- NaLiRaSnSe$_4$ (space group I$\bar{4}$, No. 82), uniaxial [001] strain of +3.6%: PET-MAD-S 1.6 (machine-learned potential) volume 30 Å³/atom
- Ba2Mg3Ge (space group R-3m): PBEsol volume 29 Å³/atom
- RbTlS (space group P3m1, No. 156): r²SCAN lattice constant a 4.338 Å, lattice constant c 6.360 Å, density 5.157 g/cm³, mean distance to the nearest neighbour 2.987 Å
- Mg2PN3 (space group Cmc21), +1% uniaxial strain along [001]: BLYP energy relative to the unstrained cell 0.480 meV/atom, uniaxial stress, positive in tension 1.497 GPa
- C$_2$F$_4$S$_2$ (space group P2$_1$/c, No. 14): GW (G0W0@PBEsol) calculated band gap 5.9 eV
- CaBaC4N4S4 (space group C2): PBEsol bulk modulus 24 GPa
- Cu$_2$CdGeTe$_4$ (space group I$\bar{4}$2m, No. 121), uniaxial [001] strain of -1.6%: PET-OMat-S+D3(BJ) (machine-learned potential) (remark: without LO-TO splitting) highest zone-center phonon frequency 229 cm-1
- YScRuAg (space group P4mm): vdW-DF2 density of states within about 0.2 eV of the Fermi level 0.656 states/eV per atom, mean Fermi velocity 4.057 10⁵ m/s
- TaSnSe$_2$ (space group P$\bar{6}$m2, No. 187): PET-MAD-S 1.6 (machine-learned potential) lowest optical phonon at the zone centre (negative if imaginary) 24.81 cm⁻¹
- Ca$_4$PSbO (space group I4mm, No. 107): AM05 calculated band gap 1.1 eV
- Mg$_2$CdIr$_9$ (space group Imm2, No. 44): PBEsol longitudinal speed of sound in a polycrystal 5.012 km/s, transverse speed of sound in a polycrystal 2.710 km/s, elastic Debye temperature 369.4 K
- Cd2SnGeP4 (space group I-4): PBEsol calculated band gap 0.6 eV